formula	space group	system	functional	remark	result
HfV3Si8	Amm2	uniaxially strained by +0.75% along [001]	GGA-PBE	-	density of states within about 0.4 eV of the Fermi level 0.541 states/eV per atom
MoSTe	P3m1	-0.5% (0001) biaxial strain	LDA	-	density of states within about 0.4 eV of the Fermi level 0.120 states/eV per atom
Hf3ScTi4Si8	Pm	+1.6% biaxial strain in the (001) plane	r²SCAN	-	density of states within about 0.4 eV of the Fermi level 0.382 states/eV per atom
BaFe2Al9	P6/mmm	-1.5% biaxial strain in the (0001) plane, other dimensions held	GGA-PBE	doubtful	density of states within about 0.4 eV of the Fermi level 0.525 states/eV per atom
ordered Hf0.5Zr0.5Mo2N3	P312	-	GGA-PBE	-	density of states within about 0.4 eV of the Fermi level 0.321 states/eV per atom
Ba2Ti2Co2As4O	I4/mmm	-	GGA-PBE	-	density of states within about 0.4 eV of the Fermi level 0.653 states/eV per atom; spin polarisation near the Fermi level 6.60 %; largest spin moment on one atom 0.543 μB
Sr5V5Si6	Cm	-	GGA-PBE	-	density of states within about 0.4 eV of the Fermi level 0.552 states/eV per atom
Sn3Si3C4Ge2	P3m1	-	vdW-DF-cx	-	density of states within about 0.4 eV of the Fermi level 0.148 states/eV per atom